Crystal; Space group; Case; Theory; Remark; Result
polar Pca2₁ ZrO2 containing Ga on 6.25% of cation sites together with compensating O-site vacancies on 1.56% of O sites; -; stress-free, Zr30Ga2O63 SQS supercell, one configuration; r2SCAN+rVV10; -; "volume per cation site 33.73 Å³; mean polar displacement of the anions from their fluorite sites 0.238 Å"
low quartz (silicon dioxide); -; B(Si)–F(i) pair, charge -1, spin 1/2, about C1 symmetry, nucleus: F with 1 Si at 1.64 Å, part of the defect, 2.36 Å from the atom with the most spin; r2SCAN on HSE06 geometries; in a test radical the isotropic part was over 25% off the all-electron value; "isotropic ¹⁹F hyperfine coupling a 3.33 MHz; axial ¹⁹F hyperfine coupling b (A∥ = a + 2b) 11.7 MHz"
exchange reaction RhCl(CO)2(g) + SiH(CH3)3(g) → RhH(CO)2(g) + SiCl(CH3)3(g); -; -; CCSD(T)//ωB97X-D3(BJ); not checked against measurements; reaction enthalpy at 298 K -28.3 kJ/mol
monoclinic hafnia; -; Au(i), charge 0, spin 1/2, about C1 symmetry, nucleus: O with 3 Hf at 2.08 to 2.12 Å, 2.65 Å from the atom with the most spin; PBEsol on HSE06 geometries; this charge is never the stable one; "isotropic ¹⁷O hyperfine coupling a -14.9 MHz; axial ¹⁷O hyperfine coupling b (A∥ = a + 2b) -4.58 MHz; quadrupole coupling eQVzz/h of ¹⁷O 1.07 MHz; net spin on the atom (in its Voronoi cell) 0.036 electrons"
polar Pca2₁ Hf0.5Zr0.5O2 containing Mg on 3.12% of cation sites together with compensating O-site vacancies on 1.56% of O sites; -; (001) epitaxial film, +1% biaxial strain, alloy modeled by one Zr16Hf15MgO63 SQS; DFT-r2SCAN; not checked against measurements; "mean static permittivity (at fixed strain) 24.7; static permittivity normal to the film (at fixed strain) 26.1; mean optical permittivity 4.79; static permittivity along the long axis a (at fixed strain) 20.8; static permittivity along b (at fixed strain) 27.0; static permittivity along the polar axis c (at fixed strain) 26.1"
amorphous In-Zn-O with In:Zn = 1:1; -; O atom (neighbours In at 2.02 Å (which has 4 O), In at 2.04 Å (5 O), In at 2.27 Å (6 O)), pristine, quenched model 2, 1 eV broadening, energies calibrated against the measured ZnO peak; r2SCAN with half a core hole; "such values missed their lab check; a learned potential made the glass"; "onset of the O K-edge absorption (where the cross-section reaches 0.25 Mb) 530.72 eV; centroid of the O K-edge absorption (over 528 to 548 eV) 538.22 eV; peak energy of the O K-edge absorption (1st of 4 peaks) 533.5 eV; peak energy of the O K-edge absorption (2nd of 4 peaks) 536.7 eV; peak energy of the O K-edge absorption (3rd of 4 peaks) 539.0 eV; peak energy of the O K-edge absorption (4th of 4 peaks) 545.7 eV"
gas-phase ion-pair formation e⁻ + iPrCpH → C8H11⁺ (SMILES C[C](C)C1=CC=CC1) + H⁻ + e⁻; -; parent molecule: 1-isopropylcyclopentadiene; PBE0-D3(BJ)//ωB97X-D3(BJ); not checked against measurements; thermochemical threshold energy at 0 K 8.78 eV
amorphous In-Ga-Zn-O (In:Ga:Zn = 2:1:1); -; "O atom (bonded to 1 In and 2 Ga; to 1 In, 2 Ga and 1 Zn without the defect; 2.15 Å from the defect) at an O vacancy (charge 0; the missing O was bonded to 2 In, 1 Ga and 1 Zn; nearest metals Zn at 1.4 Å, In at 2.3 Å, In at 2.4 Å, Ga at 2.4 Å and Zn at 3.5 Å)"; DFT-r2SCAN; "such values missed their lab check; a learned potential made the glass; it may ionize in a larger cell"; "quadrupole coupling C_Q of ¹⁷O -3.78 MHz; field-gradient asymmetry η 0.75"
InSb; F-43m; N on Sb's site at the intrinsic stacking fault on (111), charge 0, relative to its site in the bulk; HSE06 on r2SCAN geometries (VASP); "not checked against measurements; the reference site may not be converged"; "site energy (0.5 Å from the fault's middle towards the anion face, in hexagonal stacking) 0.004 eV; site energy (3.3 Å from the fault's middle towards the cation face, in hexagonal stacking) 0.010 eV"
self-trapped holes (a peroxide at charge +2) in amorphous Ga-Zn oxide (Ga:Zn = 1:2); -; on atoms within a few Å of an O site at the top of the valence band, originally bonded to Zn at 1.89 Å, Zn at 1.94 Å, Zn at 1.96 Å, Zn at 1.97 Å, Fermi level at the conduction band minimum, against the perfect film; HSE06 (relaxed in HSE06); "a learned potential made the glass; not checked against measurements, and a related check on crystals missed; one site in one model"; formation energy (charge +2) 4.92 eV
free pair of neutral yttrium and lead atoms; -; lowest-energy electronic solution found, classical scattering integral over the repulsive part of the pair potential, energy as E_CM; scalar-relativistic PBE0; not checked against measurements; "momentum-transfer cross section (at 100 eV) 5.79 Å²; momentum-transfer cross section (at 300 eV) 3.64 Å²; momentum-transfer cross section (at 1000 eV) 2.06 Å²; momentum-transfer cross section (at 3000 eV) 1.13 Å²"
F interstitial in amorphous In-Ga-Zn-O (In:Ga:Zn = 2:3:1); -; at a site where it rests at charge -1 as a fluoride ion, with F bonded to In at 2.21 Å, In at 2.23 Å, In at 2.44 Å, In at 2.46 Å, Fermi level at the conduction band minimum, against ½F2; HSE06 (relaxed in HSE06); "a learned potential made the glass; not checked against measurements; one site in one model"; formation energy (charge -1) -2.93 eV
low-density non-crystalline InGaZnO4 (mass density 5.24 g/cm³); -; "H atom (neighbours Ga at 1.55 Å (which has 3 O); nearest O at 2.70 and 2.79 Å) at an O vacancy holding two H (charge 0; as two H on metals; the missing O was bonded to 2 Ga and 1 Zn; nearest metals Ga at 1.9 Å, Zn at 2.1 Å, Ga at 2.2 Å, In at 3.4 Å and Ga at 3.7 Å)"; LAK on r2SCAN geometries; "such values missed their lab check, which had only other elements; a learned potential made the glass"; "quadrupole coupling C_Q of ²H 0.078 MHz; field-gradient asymmetry η 0.02"
MoF5* + SiCl3* → MoF4* + SiCl3F* on Mo3Si(110) (Si termination); -; -; harmonic transition-state theory on r2SCAN+rVV10//rev-vdW-DF2; "the same calculation in rev-vdW-DF2 missed its lab check on barriers; further bonds break past the saddle"; "log10 of the forward rate constant in s⁻¹ (200 °C, per site at unit coverages) 2.5; log10 of the forward rate constant in s⁻¹ (300 °C, per site at unit coverages) 4.4; log10 of the forward rate constant in s⁻¹ (400 °C, per site at unit coverages) 5.7"
gas-phase electron-impact dissociative ionization e + PF2Br → PF2⁺ + Br + 2e; -; -; ωB97M-V//ωB97X-D3(BJ); not checked against measurements; thermochemical threshold energy at 0 K 11.68 eV
dissociation of adsorbed Al(CH2CHCH2)I into adsorbed Al(CH2CHCH2) and I on the Al/Ir-terminated IrAl(110) surface; -; -; harmonic transition-state theory on optB88-vdW//rev-vdW-DF2; "the same calculation in rev-vdW-DF2 missed its lab check on barriers; DFT didn't follow the whole path"; "log10 of the forward rate constant in s⁻¹ (200 °C) 7.9; log10 of the forward rate constant in s⁻¹ (300 °C) 9.0; log10 of the forward rate constant in s⁻¹ (400 °C) 9.7; log10 of the backward rate constant in s⁻¹ (300 °C, per site at unit coverages) 9.8"